Calculated properties

NiCp2/SiH3Cl thermal ALD process for NiSi2 on Si-terminated NiSi2(111), doses: 10 Pa for 2 s then 100 Pa for 10 s, with 5 s purges / a mean-field microkinetic model on rev-vdW-DF2 (worse than guessing on published processes) (remark: this model missed its lab check; growth from the precursor alone may be false; the model has no sink for the precursor's carbon, so any that stays limits growth; some by-products' volatility is assumed; saturation is unsure, as dense layers rebuild the surface; self-limited growth; the amount may depend on the film's assumed reach) / net Ni deposition per ALD cycle at 300 °C 3.9 atoms/nm² / net Si deposition per ALD cycle at 300 °C 6.9 atoms/nm²